First-principles data

## α-quartz GeO2 (P3121)
r2SCAN results
lattice parameter a: 4.988 Å
lattice parameter c: 5.675 Å
density: 4.262 g/cm³
mean NN distance: 1.742 Å
minimum first-shell distance around O: 1.742 Å
longest O–X distance (X = first-shell neighbor): 1.749 Å
measured: a = 4.987, c = 5.652 Å (α-quartz type, 299 K), density 4.28 g/cm³ (hexagonal quartz-like)

## CuAlSnSe4 (No. 82)
HSE06 results
lattice parameter a: 5.661 Å
lattice parameter c: 11.11 Å
density: 4.900 g/cm³
mean NN distance: 2.435 Å

## Cs5F4Cl (No. 12)
r2SCAN results
lattice parameter a: 14.47 Å
unit cell dimension b: 4.354 Å
lattice parameter c: 10.91 Å
density: 4.297 g/cm³
mean NN distance: 3.012 Å
∠(a, c) of the conventional cell: 119.3 deg

## Ti2PdTe3Se3 (No. 146)
r²SCAN+rVV10 results
lattice parameter a: 6.322 Å
lattice parameter c: 19.39 Å
density: 6.100 g/cm³
mean NN distance: 2.563 Å
mean nearest-neighbour (NN) distance of titanium for a coordination number of 3: 2.488 Å

## Ba2SrMn2O8 (R-3m)
HSE06 results
lattice parameter a: 5.686 Å
lattice parameter c: 21.06 Å
density: 5.071 g/cm³
mean NN distance: 1.877 Å
minimum first-shell distance around Ba: 2.522 Å
longest Ba–X distance (X = first-shell neighbor): 2.914 Å

## BaMg2O3 (Immm), at 8 GPa
r2SCAN results
lattice parameter a: 3.524 Å
unit cell dimension b: 4.101 Å
lattice parameter c: 10.34 Å
density: 5.200 g/cm³
mean NN distance: 2.108 Å
minimum first-shell distance around Mg: 1.977 Å

## HfSnSe2Te2 (No. 164), -1.2% axial strain in the [0001] direction
r²SCAN+D3(BJ) results
lattice parameter a: 3.895 Å
lattice parameter c: 12.82 Å
density: 7.002 g/cm³
mean NN distance: 2.800 Å
minimum first-shell distance around Hf: 2.867 Å
longest Hf–X distance (X = first-shell neighbor): 2.867 Å

## PdAuZn (No. 8)
r2SCAN results
lattice parameter a: 8.566 Å
unit cell dimension b: 3.950 Å
lattice parameter c: 5.578 Å
density: 13.35 g/cm³
mean NN distance: 2.669 Å
∠(a, c) of the conventional cell: 103.5 deg